{"compound": "tetragonal ZnV2O4", "system": "Cr-on-vanadium substitution (Cr_V), 1/8 substitution", "method": "OFR2", "D(E) averaged from about 0.4 eV below to about 0.4 eV above EF [states/eV per atom]": 0.430, "spin polarisation near the Fermi level [%]": -1.46, "total spin moment ms of the cell [μB]": 0.928, "max. atomic spin moment ms [μB]": 2.728}
{"compound": "TaFe4Zn", "space_group": "F-43m, #216", "system": "neutral N interstitial (N_i), supercell size: 24 atoms", "method": "r²SCAN", "D(E) averaged from about 0.4 eV below to about 0.4 eV above EF [states/eV per atom]": 0.615, "spin polarisation near the Fermi level [%]": -7.40, "total spin moment ms of the cell [μB]": 28.45, "max. atomic spin moment ms [μB]": 2.419}
{"compound": "TiCu5In2", "space_group": "P4/mmm, #123", "system": "neutral Cu on the In site (CuIn) (14-fold site), supercell size: 32 atoms", "method": "r²SCAN", "D(E) averaged from about 0.4 eV below to about 0.4 eV above EF [states/eV per atom]": 0.418}
{"compound": "Pd5Ge", "space_group": "C2/m", "method": "GGA-PBEsol", "D(E) averaged from about 0.4 eV below to about 0.4 eV above EF [states/eV per atom]": 0.754}
{"compound": "Sn3CuO4", "system": "As substituting for O (next to 1 Cu) in a sheet, 25% As", "method": "r2SCAN+D3(BJ)", "D(E) averaged from about 0.4 eV below to about 0.4 eV above EF [states/eV per atom]": 0.257}
{"compound": "D03-ordered triiron aluminide", "lab value": "ordered moment = 2.14 μB (for Fe, Fe I site)", "method": "LDA", "D(E) averaged from about 0.4 eV below to about 0.4 eV above EF [states/eV per atom]": 1.161, "spin polarisation near the Fermi level [%]": -20.18, "max. atomic spin moment ms [μB]": 2.315}
{"compound": "TaNb3W2C3", "space_group": "P3m1, #156", "system": "neutral Nb vacancy (VNb) (site 3 of 3), supercell size: 36 atoms", "method": "r2SCAN+SOC", "D(E) averaged from about 0.4 eV below to about 0.4 eV above EF [states/eV per atom]": 0.429}
{"compound": "Hf3CP", "space_group": "Cmcm, #63", "method": "r²SCAN", "D(E) averaged from about 0.4 eV below to about 0.4 eV above EF [states/eV per atom]": 0.343}
{"compound": "WFeCo2", "space_group": "P4/mmm, #123", "system": "Au-on-Fe substitution (AuFe), 1/8 substitution", "method": "r²SCAN", "D(E) averaged from about 0.4 eV below to about 0.4 eV above EF [states/eV per atom]": 0.775}
{"compound": "Hf2Zr2NbN5", "space_group": "C2, #5", "method": "r²SCAN", "D(E) averaged from about 0.4 eV below to about 0.4 eV above EF [states/eV per atom]": 0.345}
{"compound": "In6CP2", "space_group": "P-1, #2", "method": "GGA-PBEsol", "D(E) averaged from about 0.4 eV below to about 0.4 eV above EF [states/eV per atom]": 0.303}
{"compound": "Au5Sn2Sb2", "space_group": "C2/m, #12", "system": "neutral Sn on the Sb site (SnSb), supercell size: 27 atoms", "method": "HSE", "D(E) averaged from about 0.4 eV below to about 0.4 eV above EF [states/eV per atom]": 0.323}
{"compound": "Zr2CoZn", "space_group": "P4/mmm", "system": "Ti substituting for Zr, 1 in 16", "method": "r²SCAN", "D(E) averaged from about 0.4 eV below to about 0.4 eV above EF [states/eV per atom]": 0.649, "total spin moment ms of the cell [μB]": 0.000, "max. atomic spin moment ms [μB]": 1.587}
{"compound": "γ2-Mn5Al8", "space_group": "R3m", "system": "Ta substituting for Mn (next to 7 Al and 5 Mn), 1 in 10", "method": "GGA-PBEsol", "remark": "doubtful", "D(E) averaged from about 0.4 eV below to about 0.4 eV above EF [states/eV per atom]": 0.665, "spin polarisation near the Fermi level [%]": -6.75, "total spin moment ms of the cell [μB]": 1.739, "max. atomic spin moment ms [μB]": 1.364}
{"compound": "Mg3Zr4", "space_group": "P63/m", "method": "rev-vdW-DF2", "D(E) averaged from about 0.4 eV below to about 0.4 eV above EF [states/eV per atom]": 0.900}
{"compound": "La2PtAu3Al4", "space_group": "P-4m2, #115", "system": "neutral La vacancy (VLa), supercell size: 30 atoms", "method": "HSE", "D(E) averaged from about 0.4 eV below to about 0.4 eV above EF [states/eV per atom]": 0.440}
{"compound": "Pd3In", "space_group": "Pm-3m", "system": "Lu substituting for In, 1 in 8", "method": "WC", "D(E) averaged from about 0.4 eV below to about 0.4 eV above EF [states/eV per atom]": 0.747}
{"compound": "Y2Ge", "space_group": "P31m, #157", "method": "r²SCAN", "D(E) averaged from about 0.4 eV below to about 0.4 eV above EF [states/eV per atom]": 1.089}
{"compound": "LaIrCoO6", "space_group": "P312, #149", "system": "neutral O vacancy (VO), supercell size: 27 atoms", "method": "r²SCAN", "remark": "doubtful: the average over energy may be far from the value at the Fermi level itself, and can even change the other way", "D(E) averaged from about 0.4 eV below to about 0.4 eV above EF [states/eV per atom]": 0.364}
{"compound": "Ba8Rh3Ag", "space_group": "R-3m, #166", "system": "neutral Ba vacancy (VBa) (next to 3 Rh), supercell size: 24 atoms", "method": "optB88-vdW", "D(E) averaged from about 0.4 eV below to about 0.4 eV above EF [states/eV per atom]": 0.707}
{"compound": "Y5Co2Si", "space_group": "Fmmm, #69", "system": "Zn-on-Co substitution (ZnCo) (site 1 of 2), 1/8 substitution", "method": "HISS", "remark": "doubtful: it relaxed to a cell whose proportions differ from the given one's by over 8%", "D(E) averaged from about 0.4 eV below to about 0.4 eV above EF [states/eV per atom]": 0.608}
{"compound": "Fe7Co5Ni2", "space_group": "P4/mmm, #123", "system": "Pt-on-Fe substitution (PtFe) (site 4 of 4), 14.3% Pt substitution", "method": "LDA (VWN)", "D(E) averaged from about 0.4 eV below to about 0.4 eV above EF [states/eV per atom]": 1.012, "spin polarisation near the Fermi level [%]": -60.81, "total spin moment ms of the cell [μB]": 26.54, "max. atomic spin moment ms [μB]": 2.741}
{"compound": "Ti10CuSb5", "space_group": "C2", "system": "neutral Ti vacancy (15-fold site), 32-atom cell", "method": "r²SCAN", "D(E) averaged from about 0.4 eV below to about 0.4 eV above EF [states/eV per atom]": 0.895}
{"compound": "MgCd3B8", "space_group": "P6/mmm, #191", "method": "HSE", "D(E) averaged from about 0.4 eV below to about 0.4 eV above EF [states/eV per atom]": 0.156}
{"compound": "Ni3AgCu2Sn2", "space_group": "P-4m2", "system": "neutral Ag-on-Cu antisite, 32-atom cell", "method": "r2SCAN+rVV10", "D(E) averaged from about 0.4 eV below to about 0.4 eV above EF [states/eV per atom]": 0.487}
{"compound": "Mg4IrPtSn2", "space_group": "P-6m2", "system": "Mn substituting for Ir, 1 in 4", "method": "GGA-PBEsol", "D(E) averaged from about 0.4 eV below to about 0.4 eV above EF [states/eV per atom]": 0.323, "spin polarisation near the Fermi level [%]": -28.59, "max. atomic spin moment ms [μB]": 2.530}
{"compound": "Ru2Co3", "space_group": "P3m1, #156", "method": "HSE", "D(E) averaged from about 0.4 eV below to about 0.4 eV above EF [states/eV per atom]": 0.398, "spin polarisation near the Fermi level [%]": -8.67, "max. atomic spin moment ms [μB]": 2.265}
{"compound": "TaNbN", "space_group": "P-3m1, #164", "method": "GGA-PBEsol", "D(E) averaged from about 0.4 eV below to about 0.4 eV above EF [states/eV per atom]": 0.402}
{"compound": "Pt2CuAl", "space_group": "P4/mmm", "system": "Sn substituting for Al, 1 in 8", "method": "vdW-DF2", "D(E) averaged from about 0.4 eV below to about 0.4 eV above EF [states/eV per atom]": 0.219}
{"compound": "Ti6Ga2As", "space_group": "P-62m, #189", "system": "Li-on-Ga substitution (LiGa), 25% Li substitution", "method": "revTPSS", "D(E) averaged from about 0.4 eV below to about 0.4 eV above EF [states/eV per atom]": 1.027}
{"compound": "Pt5PdNi6", "space_group": "Immm", "method": "r²SCAN", "D(E) averaged from about 0.4 eV below to about 0.4 eV above EF [states/eV per atom]": 1.059, "spin polarisation near the Fermi level [%]": -61.46, "max. atomic spin moment ms [μB]": 0.955}
{"compound": "UWB4", "space_group": "Cmmm, #65", "method": "OFR2", "D(E) averaged from about 0.4 eV below to about 0.4 eV above EF [states/eV per atom]": 0.679, "spin polarisation near the Fermi level [%]": 21.26, "max. atomic spin moment ms [μB]": 1.070}